Li2O (Pnma) was studied in DFT-HSE06, where its mean electron effective mass equals 0.77 m_e.
AlMg2NaS3Se (Cm, no. 8) (+2% biaxial strain in the (010) plane, other dimensions held) was studied in DFT-HSE06, where its mean electron effective mass equals 0.26 m_e.
Within vdW-DF-cx, La2NaSe4Tl (P2/m, no. 10) (remark: doubtful) is found to have a mean electron effective mass of 0.72 m_e.
CdAuF5 (P-1) (-1.5% biaxial strain in the (001) plane) was studied in DFT-HSE06, where its mean electron effective mass equals 1.91 m_e.
Within DFT-PBEsol, Co2F8NiSr (P2/m, no. 10) (remark: not the ground state; doubtful: the gap is so narrow that the bands may be inverted) is found to have a mean electron effective mass of 2.67 m_e.
SiSn (I-4) (-0.8% biaxial strain in the (001) plane) was studied in BEEF-vdW (remark: doubtful), where its mean electron effective mass equals 0.13 m_e.
BaCd2K2Se4 (C2/m, no. 12) was studied in MGGAC, where its mean electron effective mass equals 0.31 m_e.
Within DFT-HSE06, ZnPo (P63mc) is found to have a mean electron effective mass of 0.03 m_e.
Within r2SCAN+D3(BJ), alpha-O (C2/m) (at 3 GPa) is found to have a mean electron effective mass of 1.66 m_e.
ordered Mg0.4Zn0.6S0.4Se0.6 (Imm2, no. 44) (+2% biaxial strain in the (010) plane, other dimensions held) was studied in DFT-PBEsol, where its mean electron effective mass equals 0.15 m_e.
Rb2K2CdP2 (R-3m) was studied in DFT-r2SCAN, where its mean electron effective mass equals 0.28 m_e.
cyclohexasulfur (S) was studied in r2SCAN+D3(BJ), where its mean electron effective mass equals 0.97 m_e.
Within DFT (LDA), C14H8Se2 (Pbca, no. 61) (at 1 GPa) is found to have a mean electron effective mass of 2.31 m_e.
Within HSE06+D3(BJ), C12H12Cl4N2Pd (P-1, no. 2) is found to have a mean electron effective mass of 1.03 m_e.
CoRh3S4Sb4 (R3, no. 146) was studied in DFT-HSE06, where its mean electron effective mass equals 2.31 m_e.
Cd2SSe2Zn (Cmc21, no. 36) (+2.4% uniaxial strain along [100], other dimensions held) was studied in vdW-DF-cx, where its mean electron effective mass equals 0.09 m_e.
Fe2GeZr (Fm-3m, no. 225) was studied in mBJ (remark: doubtful), where its mean electron effective mass equals 1.31 m_e.
C6H18SSi2 (C2/c, no. 15) (at 2 GPa) was studied in r2SCAN+D3(BJ), where its mean electron effective mass equals 0.56 m_e.
monoclinic Ga2S3 (Cc) was studied in DFT (LDA), where its mean electron effective mass equals 0.25 m_e.
Within DFT-PBEsol, Ag4AuCuTe8V2 (I-4m2, no. 119) (remark: doubtful) is found to have a mean electron effective mass of 2.76 m_e.
Within vdW-DF2, CrO8Rb3 (I-42m, no. 121) is found to have a mean electron effective mass of 4.44 m_e.
CClN (Imm2, no. 44) was studied in GLLB-SC, where its mean electron effective mass equals 1.38 m_e.
Within rVV10, C8H6Te2 (P21/c, no. 14) (at 1.5 GPa) (remark: doubtful) is found to have a mean electron effective mass of 1.58 m_e.
Within r2SCAN+rVV10, C5H8F4N2O (C2/c) (+0.75% biaxial strain in the (001) plane) (remark: doubtful) is found to have a mean electron effective mass of 2.72 m_e.
Within AM05, CdCoCsH6 (P312, no. 149) (at 6 GPa) is found to have a mean electron effective mass of 0.84 m_e.
K2MnBr4 (I4/mmm) was studied in r2SCAN+rVV10 (remark: not the ground state), where its mean electron effective mass equals 1.05 m_e.
Within DFT-HSE06, GaIrMgTi (F-43m, no. 216) (remark: doubtful) is found to have a mean electron effective mass of 1.39 m_e.
Within r2SCAN+D3(BJ), octafluoronaphthalene (C10F8) (at 1 GPa) (remark: doubtful) is found to have a mean electron effective mass of 6.51 m_e.
Within r2SCAN+D3(BJ), C16H11BrO (P1, no. 1) (remark: doubtful) is found to have a mean electron effective mass of 5.40 m_e.
Pt2S8SnTi (C2/m, no. 12) (-0.8% uniaxial strain along [001]) was studied in DFT-PBEsol (remark: doubtful: the gap is so narrow that the bands may be inverted), where its mean electron effective mass equals 0.35 m_e.
Within DFT-r2SCAN, F5GeK2NaO (I4mm, no. 107) (+0.75% biaxial strain in the (110) plane) is found to have a mean electron effective mass of 0.58 m_e.
ordered Sc0.6In0.2Ga0.2N (Imm2, no. 44) was studied in DFT-r2SCAN, where its mean electron effective mass equals 0.36 m_e.